orthorhombic Pr3SbTe2 (Immm); PBEsol; density 6.97 g/cm³; energy above competing phases -2 meV/atom; states at Fermi level 0.49 per eV per atom
tetragonal RuIr3 (I4/mmm); r²SCAN; magnetic moment 0.00 μB per atom
Zr5Al3C (P63/mcm), (10-10) surface; r²SCAN; surface energy 1.70 J/m²
Sr2Ti3O8 (C2/m), start: r²SCAN, carriers: electrons; G₀W₀@r2SCAN, with spin-orbit coupling where it matters, at 300 K; density-of-states mass of the electrons by G0W0 1.66 mₑ